DFT results

Task: estimate the DFT (PBEsol) result for Ta3Nb4Fe [P4/mmm, #123] (spins alternating (100) planes) (remark: doubtful: differences from other cells or methods may come from unequal k-meshes, smearings or other settings).
Answer: density 12.11 g/cm³ and mean distance to the nearest neighbour 2.763 Å

Q: What does DFT (r2SCAN) give for Ca2PbBiO6 [R3]?
A: The density is 6.702 g/cm³, the mean distance to the nearest neighbour is 2.205 Å, the lattice constant a is 5.815 Å, the lattice constant c is 15.03 Å and the mean distance from the Pb site to its 6 nearest neighbours is 2.222 Å.

Task: estimate the DFT (r2SCAN) result for Au2HgGeS4 [I-42m, #121].
Answer: density 7.247 g/cm³, mean distance to the nearest neighbour 2.360 Å, lattice constant a 5.695 Å, lattice constant c 11.24 Å and mean distance from the Au site to its 4 nearest neighbours 2.491 Å

Task: estimate the DFT (PBEsol) result for SmIr3B [Pm-3m, #221] (-1.5% biaxial strain in the (001) plane).
Answer: density 16.78 g/cm³, mean distance to the nearest neighbour 2.255 Å, shortest distance from B to its first shell of neighbours 2.073 Å, longest distance from B to its first shell of neighbours 2.125 Å and strain normal to the (001) plane 0.966 %